[DFT-r2SCAN] Nb3CrC3 in #160, +1.5% (0001) biaxial strain: density of states N(E) averaged over approximately E_F ± 0.2 eV = 0.344 states/eV per atom, strain-induced change in total energy = 9.222 meV per atom, average in-plane stress (tensile positive) = 8.280 GPa
[HSEsol] Pd4NiCuGa2 in #123: calculated bandgap energy = 0.00 eV
[GAM] Pd3Se4 in C2/m, -1.5% uniaxial strain along [100]: density of states N(E) averaged over approximately E_F ± 0.2 eV = 0.484 states/eV per atom
[r2SCAN-L] YBiO4 in #141, -1.6% (001) biaxial strain: calculated bandgap energy = 1.09 eV
[DFT-r2SCAN] CaMn2O5 in Pmmn, +1% uniaxial strain along [001]: a-axis lattice constant = 3.733 Å, b-axis length = 11.60 Å, c-axis lattice parameter = 3.836 Å, mass per unit volume = 4.596 g/cm³, mean NN distance = 1.894 Å, minimum distance from O to its nearest neighbors = 1.762 Å
[vdW-DF2] AsAt3 in #148: second-order elastic constant C33 = 10.39 GPa, second-order elastic constant C44 = 4.36 GPa, Hill-averaged Poisson ratio = 0.247
[DFT-r2SCAN] Co2PdSiO4 in #42, -1.5% (001) biaxial strain: a-axis lattice constant = 6.506 Å, b-axis length = 6.539 Å, c-axis lattice parameter = 8.735 Å, mass per unit volume = 5.656 g/cm³, mean NN distance = 1.786 Å, minimum distance from O to its nearest neighbors = 1.630 Å
[PET-OMat-S (machine-learned potential)] Cu4PtAl5 in P4/mmm: E_f = -0.33 eV per atom